Calculated properties

Compound  Case  Theory  Remark  Result
reactant complex of the gas-phase protolysis Rh(cod)Cp + HCl → Rh(cod)Cl + CpH  singlet; cod: 1,5-cyclooctadiene  PW6B95-D3(BJ)//ωB97X-D3(BJ)  not checked against measurements  298 K enthalpy referenced to the isolated reactants -27.8 kJ mol⁻¹
gas-phase dissociative ionization e⁻ + SnCl(OEt) → SnCl + OEt⁺ (rearranged) + 2 e⁻  -  PBE0-D3(BJ)//ωB97X-D3(BJ)  not checked against measurements  thermochemical threshold E_th(0 K) 9.67 eV
2×1-reconstructed Si(001) with unrebonded SB steps, otherwise H-terminated  reaction SiH4(g) → SiH3* + H* (dissociative adsorption) at two neighbouring atoms of a step's edge (bare Si and bare Si), 4.73 nm² cell  RPBE//r²SCAN+rVV10  not checked against measurements  E_ads before reaction (negative = bound) 0.18 eV; reaction energy relative to the separated reactants -1.69 eV
the gas-phase reaction HN(CH3)2 + Si(O)(OSiH3)2 → Si(OH)(OSiH3)2(N(CH3)2)  second reactant: a molecular model of a silanone, which is an Si=O; surface modeled: silica  PW6B95-D3(BJ)//ωB97X-D3(BJ)  not checked against measurements  ΔH_rxn at 298 K -253.4 kJ mol⁻¹